## free pair of neutral beryllium and molybdenum atoms, zero of energy at infinitely separated atoms, lowest electronic state obtained
scalar-relativistic MP2 results
remark: not checked against measurements
interatomic potential at 0.1 Å: 11417.3 eV
interatomic potential at 0.125 Å: 7863.7 eV
interatomic potential at 0.15 Å: 5682.6 eV
interatomic potential at 0.2 Å: 3318.6 eV
interatomic potential at 0.25 Å: 2157.3 eV
interatomic potential at 0.3 Å: 1472.2 eV

## gas-phase dissociative ionization e⁻ + AcOtBu → (CH3)3COCO + CH3⁺ + 2 e⁻, parent molecule: tert-butyl acetate
B2GP-PLYP-D3(BJ)//ωB97X-D3(BJ) results
remark: this method's mean absolute error is over its lab check's limit
thermochemical reaction threshold ΔE(0 K): 13.60 eV

## Pd_2 on Si(111):CH₃, one CH₃ per outermost Si atom, lowest total energy among the structures sampled, no cluster-surface reaction
r2SCAN+rVV10 results
remark: this method missed its lab check; an atom lies within the surface; a much lower form may have been missed; rests on an intact structure that is metastable against reacting with the surface; a lower structure may have been missed; this method wrongly makes the bulk metal magnetic; the heaped form may be barely stable, or a saddle
formation energy per atom with respect to bulk metal: 2.54 eV

## amorphous InGaZnO4, Zn atom (bonded to 5 O; 2.42 Å from the defect) at an O vacancy (charge +2; the missing O was bonded to 1 In and 3 Zn; nearest metals Zn at 2.0 Å, In at 2.2 Å, Zn at 2.4 Å, Zn at 2.7 Å and Zn at 3.3 Å)
r2SCAN results
remark: such values missed their lab check; a learned potential made the glass; includes a lasting rearrangement of the glass
⁶⁷Zn NMR quadrupolar coupling parameter C_Q: -22.6 MHz
EFG asymmetry parameter η: 0.45